Calculated properties

Calculations on the reaction SiClI3* → SiClI2* + I* on Si-terminated NiSi2(111) with RPBE//rev-vdW-DF2 (remark: not checked against measurements) yield an energy of reaction with all species adsorbed separately of -1.14 eV.

Calculations on a Ge vacancy near the interface of pseudomorphic Si0.75Ge0.25 on Si(001) (4.9 Å into the Si0.75Ge0.25 from interface 1, at a site bonded to 1 Ge + 3 Si, Fermi level at the VBM of Si0.75Ge0.25, against Ge) with HSE06 (remark: one site in one model; not checked against measurements) yield a defect formation energy E_f for q = +2 of 4.10 eV, a defect formation energy E_f for q = +1 of 3.88 eV, a defect formation energy E_f for q = 0 of 3.72 eV, a defect formation energy E_f for q = -1 of 4.23 eV and a defect formation energy E_f for q = -2 of 4.95 eV.

Calculations on the reaction benzotriazole → C6H4N3* + H* (by N-H scission, with the H going to the surface's N) on clean TiN(100) (surface cell area 1.16 nm²) with r2SCAN+rVV10 (remark: this method missed its lab check on barriers) yield a surface reaction barrier starting from the adsorbed state of 0.57 eV and an ETS − E(separated reactants) of -1.08 eV.

With PBEsol + defect scattering theory, we obtain for O at an interstitial site in HfSi (hafnium monosilicide) (Pnma, orthorhombic) (remark: not checked against measurements; only the initial slope, as a whole at.% may add far less; spin-orbit coupling would change it) a Tr(Δρ0)/(3c) (c → 0) of 32.6 μΩ cm per at.%.

With r²SCAN, we obtain for an O atom (bonded to 2 In and 2 Zn; 1.53 Å from the defect) at an O vacancy (charge +2; the missing O was bonded to 1 In and 3 Zn; nearest metals In at 2.0 Å, Zn at 2.0 Å, Zn at 2.3 Å, Zn at 3.1 Å and Zn at 3.2 Å) in low-density amorphous structure of InGaZnO₄ at 4.75 grams per cubic centimetre (remark: not checked against measurements; a learned potential made the glass; without the cell's charged background, about 0.2 eV higher per unit of positive charge; with the core hole its sign may differ) an O 1s XPS binding energy shift (initial-state approximation) referenced to the mean of all O sites in the defect-free film of 0.27 eV and an initial-state oxygen 1s core-electron binding energy minus that of the same atom without the defect of 0.49 eV.

With PBEsol, we obtain for SrTiO₃ (perovskite, 4 f.u.) with Ga-for-Ti substitution (×2) and O vacancy (×1) (lowest arrangement found, stress-free, space group Amm2, pseudocubic axes a ≤ b ≤ c, single domain at 0 K and fixed strain) (remark: the same calculation in r2SCAN+rVV10 missed its lab check; the cell is polar, so this may be a frozen ferroelectric's response; omits the quantum motion that keeps real SrTiO3 non-polar) an average static dielectric constant of 64.8, a static dielectric constant along a of 51.9, a static relative permittivity along the b axis of 114 and an εc(0) of 28.3.

With r2SCAN-D4/SMD//B3LYP-D4 with no outer waters, we obtain for the aqueous conversion of [Zn(C3H4N2)(OH)(H2O)3]⁺ (trigonal bipyramidal, singlet, ligand bound by 1 ring N, protonated at ring N) to [Zn(C3H3N2)(H2O)5]⁺ (octahedral, singlet, ligand bound by 1 ring N) (balanced by liquid water; ligand, in any protonation state: imidazole) (remark: not checked against measurements) a ΔG°(25 °C) of 18.9 kJ mol⁻¹.

Calculations on an O atom (bonded to 3 In and 1 Ga at 1.87 to 2.32 Å) in a-InGaO (In:Ga = 3:1) (non-defective cell, melt-quench realization 4) with HSE06 on r2SCAN geometries (remark: such values missed their lab check; a learned potential made the glass) yield an oxygen-17 quadrupolar coupling C_Q of 2.16 MHz.

With RPBE, we obtain for the 56° (7̄ 3̄ 2)/(3̄ 1̄ 6) asymmetric grain boundary in θ-CuAl₂ (remark: not checked against measurements) a grain boundary energy of 0.36 J/m².

Calculations on a Si-site vacancy in zinc blende GeSi (F4̄3m, cubic) (an ordered alloy, charge -3, spin 1/2, about C2v symmetry, nucleus: Ge with 4 Si at 2.40 to 2.41 Å, 4.16 Å from the atom with the most spin, mean of 4 alike) with DD-PBE0 on HSE06 geometries yield a Voronoi spin population of the atom of 0.017 electrons.

With RPBE//rev-vdW-DF2, we obtain for the elementary step Co(CO)₂(NO)* → Co(CO)(NO)* + CO* on CoSi(100) with mixed Co/Si termination (remark: this method puts whole depositions too far uphill) an energy of reaction with all species adsorbed separately of -0.57 eV.

With transition-state theory on rev-vdW-DF2//r2SCAN+rVV10, we obtain for aniline adsorbed on (0001)-oriented β-Si₃N₄ surface exposing 6.0 Si-H sites/nm² and 6.0 NH sites/nm² (lateral cell area 1.50 nm², under 10 Pa of gas) (remark: not checked against measurements) a common logarithm of the fraction of sites occupied by the intact molecule at equilibrium at 250 °C, disregarding reactions of -7.9.